V2Pd6Cu (space group Fmmm) by r2SCAN => net moment 0.00 μB per atom
C10H8F2O2 (space group P-1) by r2SCAN+rVV10 => mean Bader charge (C) 0.31 e, mean Bader charge (H) 0.08 e, mean Bader charge (O) -1.19 e, mean Bader charge (F) -0.69 e
La6Mg23Ge (space group Fm-3m) by r2SCAN => reflectance (450 nm) 64 %, reflectance (550 nm) 67 %, reflectance (633 nm) 69 %, reflectance (650 nm) 68 %
NiCr2PaO8 (space group I-4m2) by r2SCAN+U shifted to the HSE06 gap => refractive index at 589 nm (across c) 2.42, refractive index at 589 nm (along c) 2.69
Ba2RhCuZn6 (space group Fm-3m) by r2SCAN => unscreened plasma energy of free electrons 2.44 eV, lowest plasmon 10.69 eV, sunlight absorbed by an opaque piece 51 %, daylight through a 10 nm film 26 %, mean interband ε2 from 800 to 2500 nm 22
C8H10O4 (space group P-1) by r2SCAN+SOC => r2SCAN gap with the coupling 2.64 eV
Rb2TlVI6 (space group R-3) by r2SCAN+U+rVV10 => distance to the next valence band of its spin 0.00 eV
Fe2Ni5Ir2 (space group C2/m) by r2SCAN => mean Bader charge (Fe) 0.56 e, mean Bader charge (Ni) 0.00 e, mean Bader charge (Ir) -0.55 e
AcMoO4 (space group I41/a) by r2SCAN+U => field gradient Vzz (O) -3.92 ×10²¹ V/m², field gradient's asymmetry (O) 1, quadrupole coupling size (O) 2.43 MHz, highest NQR line (O) 0.642 MHz
Cs2CaIBr3 (space group Immm) by HSE06 => computed least direct gap 5.39 eV, computed band gap with spin-orbit coupling 5.09 eV, computed least direct gap with spin-orbit coupling 5.17 eV
LaIrPt (space group P-6m2) by r2SCAN => permittivity at 633 nm (ε1) 9.0, permittivity at 633 nm (ε2) 34
Rb4Fe2O5 (space group C2/c) by r2SCAN+U => elastic constant (C11) 54.8 GPa, elastic constant (C12) 24.4 GPa, elastic constant (C13) 40.6 GPa, elastic constant (C22) 71.6 GPa, elastic constant (C23) 21.0 GPa, elastic constant (C33) 55.2 GPa
Sr2PdAuAl4 (space group Amm2) by r2SCAN => permittivity at 633 nm (ε1) -3.4, permittivity at 633 nm (ε2) 11
Nb7Mo5 (space group Cmmm) by r2SCAN => bulk modulus 213 GPa
AuGa5Te8 (space group P-42m) by HSE06 => computed least direct gap 0.99 eV, computed band gap with spin-orbit coupling 0.73 eV, computed least direct gap with spin-orbit coupling 0.76 eV
KMnMo2O8 (space group P-1) by r2SCAN+U shifted to the HSE06 gap => refractive index at long wavelengths 1.90, electronic permittivity 3.63, refractive index at 589 nm 1.96, birefringence at long wavelengths 0.058, birefringence at 589 nm 0.068, Abbe number 23